rhombohedral LiMn3Fe2O8 (#160), pressure: 6 GPa by revTPSS -> density of electronic states g(E) within roughly 0.4 eV on either side of the Fermi level 0.450 states/eV per atom, spin polarisation near the Fermi level -97.54 %, highest spin moment of any atom 3.507 Bohr magnetons
orthorhombic Ru11Ni (#25) by RPBE -> density of electronic states g(E) within roughly 0.4 eV on either side of the Fermi level 0.981 states/eV per atom